an O vacancy with added NH near the interface of amorphous La2O3 on amorphous SiO2 (0.5 Å into the amorphous La2O3 from interface 1) was studied in r2SCAN (remark: one site in one model; a metastable level in HSE06; the passivant doesn't stay bonded at the defect; an unsure charge correction; its depth differs with its charge; the same calculation in HSE06 missed its lab check), where its thermodynamic charge-state transition energy (+3/+2) measured from the valence band top of amorphous La₂O₃ equals 1.09 eV.
V_O near the a-La₂O₃/a-HfO₂ interface (distance to interface 1 = 5.4 Å, in a-HfO₂, Hf coordination number 3) was studied in HISS (remark: one site in one model; the glass itself may hold the carrier; the same calculation in HSE06 missed its lab check), where its thermodynamic charge-state transition energy (0/-2) measured from the valence band top of amorphous La₂O₃ equals 4.64 eV.